Calculated properties

Calculations on an In atom (bonded to 5 O; to 6 O without the defect; 3.38 Å from the defect) at interstitial H (charge -1; as H on metal; nearest metals In at 1.7 Å, In at 2.0 Å, In at 3.0 Å, In at 3.3 Å and In at 3.4 Å) in amorphous In-Ga oxide (In:Ga = 3:1) with LAK on r2SCAN geometries (remark: such values missed their lab check, which had only other elements; a learned potential made the glass; usually not the lowest form at this charge) yield a C_Q(¹¹⁵In) of 267 MHz.
With DD-PBE0 on HSE06 geometries, we obtain for Mg on Si's site in 3C-SiC (F-43m) (3C polytype, charge -1, spin 1/2, about C3v symmetry, nucleus: C with 3 Si at 1.82 to 1.83 Å and 1 Mg at 2.06 Å, 3.44 Å from the atom with the most spin, mean of 3 alike) an isotropic ¹³C hyperfine coupling constant of 4.09 MHz, a b(¹³C) (where A∥ = a + 2b) of 4.41 MHz and a Voronoi spin population of the atom of 0.040 electrons.
With rev-vdW-DF2, we obtain for SiF2CH3* → CH3* + SiF2* on the Mo/Si-terminated tetragonal MoSi2(110) surface (remark: not checked against measurements) a ΔE of reaction with adsorbates at infinite separation of 0.46 eV.
Calculations on gaseous AlMe2(hfac) (name: (hexafluoroacetylacetonato)dimethylaluminium) with G0W0@ωB97X-D3(BJ)//ωB97X-D3(BJ) (remark: not checked against measurements) yield an ionization energy of occupied level 14, counted from the highest, degenerate levels grouped of 17.4 eV, an ionization energy of occupied level 15, counted from the highest, degenerate levels grouped of 17.4 eV, an ionization energy of occupied level 16, counted from the highest, degenerate levels grouped of 18.2 eV, an ionization energy of occupied level 17, counted from the highest, degenerate levels grouped of 19.2 eV, an ionization energy of occupied level 18, counted from the highest, degenerate levels grouped of 19.5 eV and an ionization energy of occupied level 19, counted from the highest, degenerate levels grouped of 20.9 eV.
With LAK ΔSCF on r2SCAN geometries, we obtain for a Ga atom (with a share of the trapped electrons; neighbours O at 1.90, 1.98 and 1.98 Å; nearest metal Zn at 2.42 Å; 1.75 Å from the defect) at an O vacancy with one H 2.2 Å away (charge -1; as H on metal; the missing O was bonded to 1 In, 1 Ga and 2 Zn; the metals nearest to the vacant site are Ga at 1.7 Å, Zn at 1.8 Å, Zn at 2.3 Å, In at 2.4 Å and Zn at 2.9 Å) in InGaZnO4 quenched into the amorphous state at 3 K ps⁻¹ (remark: not checked against measurements; a learned potential made the glass; metals trap two of the electrons, and in HSE06 such forms are almost never as stable as charge +1; without the cell's charged background, about 0.2 eV higher per unit of positive charge) a Ga 2p core-level binding energy shift relative to the Ga average in the defect-free film of -0.33 eV.
Calculations on CO on Ni/Si-terminated NiSi(111) at a CO precoverage of 8.6 per nm² (1.16 nm² cell) with rev-vdW-DF2 (remark: the layer rearranges into a higher form than its reference, and a lower one may exist) yield a net Bader charge of the adsorbate of -0.91 e, a work function shift upon adsorption of 0.21 eV and a highest adsorbate normal-mode frequency (harmonic approximation) of 1751 cm^-1.
Calculations on the Cd_Nb defect in cubic columbium carbide (Fm-3m) with RPBE on r2SCAN geometries (remark: not checked against measurements; the ideal crystal is unstable in this method) yield a Cd impurity formation energy, referenced to bulk Cd and bulk Nb of 5.44 eV.
With B2GP-PLYP-D3(BJ)//ωB97X-D3(BJ), we obtain for the gas-phase dissociative ionization e⁻ + Cr(CO)4(SMe2) → Cr(CO)4⁺ + Me2S + 2 e⁻ (remark: not checked against measurements; a ground state's spin is unsure) a thermochemical onset at 0 K of 9.73 eV.
Calculations on oxygen vacancy in amorphous gallium–tin oxide (Ga:Sn atomic ratio 1:1) with DFT-HSE06 (remark: a learned potential made the glass; not checked against measurements) yield a σ(E_m,min) over sites, single vacancy hop, q = +2 of 0.37 eV.
Calculations on Sb-doped ZnTe (F-43m, 2.8×10²⁰ cm⁻³, 1.56% of Te sites substituted) (periodic array of neutral dopants, at the undoped r2SCAN+rVV10 lattice, no spin-orbit coupling) with DFT-r2SCAN (remark: not checked against measurements) yield an energy of the L valley above the CBM (undoped) of 0.355 eV and a L-valley energy relative to the conduction band edge (doped minus undoped) of -0.007 eV.
Calculations on the Zn_Sn-Zn_Sn associate in rutile tin(IV) oxide (charge -3, spin 1/2, about Cs symmetry, nucleus: Zn with 6 O at 2.01 to 2.15 Å, part of the defect, 2.15 Å from the atom with the most spin) with DFT-HSE06 yield an eQV_zz/h (⁶⁷Zn) of 8.79 MHz, a η_EFG of 0.23, a Voronoi spin population of the atom of -0.002 electrons, a PAW-sphere s spin population of the atom of -0.002 electrons, a net p-electron spin within the atom's projector augmented-wave sphere of -0.003 electrons and an atomic d spin population ρ_d (PAW sphere) of 0.003 electrons.
Calculations on an In atom (with a share of the trapped electrons; neighbours O at 2.07, 2.17, 2.20 and 2.27 Å; nearest metal In at 2.79 Å; 2.82 Å from the defect) at interstitial H (charge -1; as a hydroxyl; nearest metals Ga at 2.4 Å, In at 2.8 Å, In at 3.0 Å, In at 3.2 Å and Ga at 3.2 Å) in amorphous phase of In-Ga-Zn-O with 3:2:1 cation stoichiometry with HSE06 ΔSCF on r2SCAN geometries (remark: not checked against measurements; a learned potential made the glass; it may ionize in a larger cell; metals trap two of the electrons, and in HSE06 such forms are almost never as stable as charge +1; includes a lasting rearrangement of the glass; without the cell's charged background, about 0.2 eV higher per unit of positive charge) yield an In 3d core-level binding energy shift relative to the In average in the defect-free film of -0.52 eV.